First-principles data

r²SCAN, against HSE06's band edges predicts that H_i in tetragonal BeGeAs2 (P41212) has a defect's donor level, below the conduction-band bottom of 0.28 eV, a defect's deepest level, from the nearer band edge of 0.28 eV, a defect's acceptor level, above the valence-band top of 0.68 eV and a formation energy of interstitial H⁺ at the valence-band top of 1.25 eV.
r²SCAN, against HSE06's band edges gives H_i in tetragonal Ba3Si4Te (I4/mcm) a defect's donor level, below the conduction-band bottom of 0.15 eV, a defect's acceptor level, above the valence-band top of 1.15 eV, a defect's deepest level, from the nearer band edge of 0.15 eV and a formation energy of interstitial H⁺ at the valence-band top of 0.13 eV.
r²SCAN+rVV10, against HSE06's band edges predicts that interstitial H in Al2SbAs (I-42d) has a defect's donor level, below the conduction-band bottom of 1.15 eV, a defect's acceptor level, above the valence-band top of 0.68 eV, a defect's deepest level, from the nearer band edge of 0.68 eV and a formation energy of interstitial H⁺ at the valence-band top of 1.17 eV.
r²SCAN, against HSE06's band edges gives Cu_i in orthorhombic BeSiN2 (Pmc21) a defect's donor level, below the conduction-band bottom of 1.29 eV, a defect's acceptor level, above the valence-band top of 5.45 eV and a defect's deepest level, from the nearer band edge of 1.29 eV.
r²SCAN+rVV10, against HSE06's band edges predicts that H_i in orthorhombic BeZn3Te4 (Pmn21) has a defect's donor level, below the conduction-band bottom of 2.04 eV, a defect's acceptor level, above the valence-band top of 0.54 eV, a defect's deepest level, from the nearer band edge of 0.54 eV and a formation energy of interstitial H⁺ at the valence-band top of 1.44 eV.
r²SCAN+rVV10, against HSE06's band edges predicts that H_i in tetragonal Be4CdTe5 (I-4) has a defect's donor level, below the conduction-band bottom of 1.94 eV, a defect's acceptor level, above the valence-band top of 0.91 eV, a defect's deepest level, from the nearer band edge of 0.91 eV and a formation energy of interstitial H⁺ at the valence-band top of 1.27 eV.
r²SCAN, against HSE06's band edges gives interstitial F in TaBO4 (I41/a) a defect's donor level, below the conduction-band bottom of 1.76 eV, a defect's acceptor level, above the valence-band top of 2.95 eV and a defect's deepest level, from the nearer band edge of 1.76 eV.
a hydrogen-like model (on r²SCAN's band mass) predicts that H_i in orthorhombic RhSe2 (Pnma) (remark: a hydrogen-like estimate) has a defect's donor level, below the conduction-band bottom of 0.03 eV and a defect's deepest level, from the nearer band edge of 0.03 eV.
r²SCAN+rVV10, against HSE06's band edges gives interstitial Cl in BeAl2SiO6 (Pnma) a defect's donor level, below the conduction-band bottom of 3.76 eV, a defect's acceptor level, above the valence-band top of 4.20 eV and a defect's deepest level, from the nearer band edge of 3.76 eV.
r²SCAN, against HSE06's band edges predicts that Cl_i in triclinic Bi2GeTeO8 (P-1) has a defect's donor level, below the conduction-band bottom of 1.32 eV, a defect's acceptor level, above the valence-band top of 2.78 eV and a defect's deepest level, from the nearer band edge of 1.32 eV.
r²SCAN+rVV10, against HSE06's band edges gives H_i in trigonal AlSiAs4Te3 (P-3) a defect's donor level, below the conduction-band bottom of 0.90 eV, a defect's acceptor level, above the valence-band top of 0.56 eV, a defect's deepest level, from the nearer band edge of 0.56 eV and a formation energy of interstitial H⁺ at the valence-band top of 0.85 eV.
r²SCAN, against HSE06's band edges gives H_i in rhombohedral BAs (R3m) a defect's donor level, below the conduction-band bottom of 1.46 eV, a defect's acceptor level, above the valence-band top of 0.99 eV, a defect's deepest level, from the nearer band edge of 0.90 eV and a formation energy of interstitial H⁺ at the valence-band top of 2.66 eV.
r²SCAN, against HSE06's band edges gives Cl_i in rhombohedral ordered Ga0.5Al1.5O3 (R-3) a defect's donor level, below the conduction-band bottom of 3.30 eV, a defect's acceptor level, above the valence-band top of 3.56 eV and a defect's deepest level, from the nearer band edge of 3.30 eV.
r²SCAN, against HSE06's band edges predicts that H_i in orthorhombic AlCuTeS (Pmc21) has a defect's donor level, below the conduction-band bottom of 1.03 eV, a defect's acceptor level, above the valence-band top of 0.33 eV, a defect's deepest level, from the nearer band edge of 0.33 eV and a formation energy of interstitial H⁺ at the valence-band top of 1.64 eV.
r²SCAN+rVV10, against HSE06's band edges gives Pd_Ag in orthorhombic CdAg2GeS4 (Pmn21) a defect's donor level, below the conduction-band bottom of 1.23 eV, a defect's acceptor level, above the valence-band top of 1.25 eV, a defect's deepest level, from the nearer band edge of 0.56 eV, a peak energy of the acceptor's emission of 1.04 eV and a defect's classical barrier to capture of 1.40 eV.
r²SCAN+rVV10, against HSE06's band edges gives P_S in monoclinic YKSiS4 (P21) a defect's donor level, below the conduction-band bottom of 2.05 eV, a dopant acceptor level above the valence-band top of 1.77 eV and a defect's deepest level, from the nearer band edge of 1.77 eV.
r²SCAN+rVV10, against HSE06's band edges predicts that H_i in orthorhombic AlIn2As3 (Cmc21) has a defect's donor level, below the conduction-band bottom of 0.46 eV, a defect's acceptor level, above the valence-band top of 0.79 eV, a defect's deepest level, from the nearer band edge of 0.46 eV and a formation energy of interstitial H⁺ at the valence-band top of 1.18 eV.
r²SCAN, against HSE06's band edges predicts that H_i in trigonal B3AsP2 (P3m1) has a defect's donor level, below the conduction-band bottom of 1.10 eV, a defect's acceptor level, above the valence-band top of 0.44 eV, a defect's deepest level, from the nearer band edge of 0.44 eV and a formation energy of interstitial H⁺ at the valence-band top of 2.89 eV.
r²SCAN, against HSE06's band edges gives Ge_As in trigonal Ta2K3As4O12Cl (P-3) a defect's donor level, below the conduction-band bottom of 2.07 eV, a defect's acceptor level, above the valence-band top of 2.21 eV and a defect's deepest level, from the nearer band edge of 2.07 eV.
r²SCAN+rVV10, against HSE06's band edges predicts that Pd_Ag in tetragonal CdAgLiSiO4 (I-4) has a defect's donor level, below the conduction-band bottom of 1.22 eV, a defect's deepest level, from the nearer band edge of 1.13 eV, a peak energy of the acceptor's emission of 0.17 eV and a defect's classical barrier to capture of 0.01 eV.
r²SCAN, against HSE06's band edges gives H_i in rhombohedral RhLiSeS (R3m) a defect's donor level, below the conduction-band bottom of 0.59 eV, a defect's acceptor level, above the valence-band top of 1.23 eV, a defect's deepest level, from the nearer band edge of 0.59 eV and a formation energy of interstitial H⁺ at the valence-band top, from H2 gas of 0.39 eV.
r²SCAN, against HSE06's band edges gives Na_i in forsterite (Mg2SiO4) (Pnma) a defect's donor level, below the conduction-band bottom of 0.71 eV and a defect's deepest level, from the nearer band edge of 0.71 eV.
r²SCAN, against HSE06's band edges gives interstitial H in AgCu2TaS4 (P-42m) a defect's donor level, below the conduction-band bottom of 1.27 eV, a defect's acceptor level, above the valence-band top of 1.50 eV, a defect's deepest level, from the nearer band edge of 1.27 eV and a formation energy of interstitial H⁺ at the valence-band top of 0.84 eV.
r²SCAN, against HSE06's band edges gives H_i in monoclinic Be3Zn2Te5 (C2) a defect's donor level, below the conduction-band bottom of 1.94 eV, a defect's deepest level, from the nearer band edge of 0.86 eV, a defect's acceptor level, above the valence-band top of 0.86 eV and a formation energy of interstitial H⁺ at the valence-band top of 1.33 eV.